Computed values

Formula  Case  Theory  Remark  Energy relative to the polar Pca21 phase [meV per formula unit]
non-polar Pbcn phase of HfO₂ with 3.12% of the cations replaced by Sn  fully relaxed, single Hf₃₁SnO₆₄ SQS  HSE06 on r2SCAN+rVV10 geometries  not checked against measurements  -16.3
tetragonal (P42/nmc) phase of ZrO₂ doped with Bi on 18.8% of cation sites, with 4.69% of the O sites vacant for charge compensation  fully relaxed, single Zr₂₆Bi₆O₆₁ SQS  r²SCAN  the same calculation in r2SCAN+rVV10 missed its lab check; a more distorted form of the stress-free polar phase is lower; the tetragonal cell has distorted in this method  -14.8
non-polar orthorhombic (Pbcn) ZrO₂ with Mo on 12.5% of the cation sites and charge-compensating vacancies on 6.25% of the cation sites  fully relaxed, single Zr₂₆Mo₄O₆₄ SQS  HSE06 on r2SCAN+rVV10 geometries  not checked against measurements  6.0
monoclinic (P21/c) ZrO2 with C on 6.25% of the cation sites  stress-free, one quasi-random Zr30C2O64 cell  HSE06 on r2SCAN+rVV10 geometries  not checked against measurements  -68.6
tetragonal polymorph of HfO₂ (P42/nmc) with titanium replacing 12.5% of the host cations  fully relaxed, single Hf₂₈Ti₄O₆₄ SQS  LDA  the same calculation in r2SCAN+rVV10 missed its lab check; the tetragonal cell is distorted, and is tetragonal only on average  40.4
antipolar orthorhombic (Pbca) Hf0.5Zr0.5O2 with Ca on 6.25% of the cation sites and compensating vacancies on 3.12% of the O sites  stress-free, one quasi-random Hf15Zr15Ca2O62 cell  LDA  not checked against measurements  -16.2
yttrium-substituted tetragonal ZrO₂ (P42/nmc) with a cation doping level of 12.5%, a compensating vacancy concentration of 3.12% of O sites and sequential dopant filling of adjacent cation layers parallel to (010) of the ferroelectric phase  fully relaxed Zr₂₈Y₄O₆₂ supercell  LDA  the same calculation in r2SCAN+rVV10 missed its lab check; the polar phase is strongly distorted  -35.6
non-polar orthorhombic (Pbcn) HfO2 with Si on 6.25% of the cation sites, with the dopants filling adjacent cation planes in turn, normal to the polar phase's b axis  stress-free, Hf30Si2O64 cell  LDA  not checked against measurements  75.6